Q: What does GFN1-xTB (tight binding) give for monoclinic CSi2N4 (P2_1/m) (+2% uniaxial strain along [010])?
A: The lowest optical phonon at the zone centre (negative if imaginary) is 153.6 cm⁻¹.

Task: estimate the DFT (PBEsol) result for Sc2O2S (P63/mmc) (+1.5% uniaxial strain along [1-100]).
Answer: lowest optical phonon at the zone centre (negative if imaginary) 97.25 cm⁻¹, mean electronic relative permittivity 6.455 and long-wavelength refractive index (mean over directions) 2.541

Q: What does MACE-MPA-0 (machine-learned potential) give for orthorhombic PtFe5 (Cmmm)?
A: The lowest optical phonon at the zone centre (negative if imaginary) is 113.6 cm⁻¹.

Task: estimate the DFT (PBE) result for rhombohedral ScInO3 (R3c).
Answer: lowest optical phonon at the zone centre (negative if imaginary) 132.3 cm⁻¹

Q: What does SevenNet-l3i5 (machine-learned potential) give for cubic NbW3 (Fm-3m)?
A: The lowest optical phonon at the zone centre (negative if imaginary) is 138.1 cm⁻¹.

Task: estimate the PBE+D3(BJ) result for MoSTe (R3m) (+2.4% biaxial strain in the (0001) plane).
Answer: lowest optical phonon at the zone centre (negative if imaginary) 161.0 cm⁻¹

Task: estimate the r2SCAN+rVV10 result for trigonal ordered In0.5Ga0.5S (P-3m1) (on the lattice of InGaSe2).
Answer: lowest optical phonon at the zone centre (negative if imaginary) 17.76 cm⁻¹

Task: estimate the SevenNet-0 (machine-learned potential) result for Mg2ZnO3 (P-3m1).
Answer: lowest optical phonon at the zone centre (negative if imaginary) 133.1 cm⁻¹

Q: What does rigid-ion Morse (force field) give for rhombohedral ordered Ba0.5Sr0.5O (R-3m) (+1.5% shear strain between [0001] and [11-20])?
A: The lowest optical phonon at the zone centre (negative if imaginary) is 102.1 cm⁻¹.

Task: estimate the SevenNet-l3i5 (machine-learned potential) result for orthorhombic Ge2CO6 (C222).
Answer: lowest optical phonon at the zone centre (negative if imaginary) -146.3 cm⁻¹

Task: estimate the PBE+D3(BJ) result for trigonal ordered W0.5Mo0.5SSe (P3m1) (-2% biaxial strain in the (0001) plane).
Answer: lowest optical phonon at the zone centre (negative if imaginary) 19.97 cm⁻¹

Task: estimate the PBE+D3+SOC result for trigonal Te (P3121).
Answer: lowest optical phonon at the zone centre (negative if imaginary) 86.47 cm⁻¹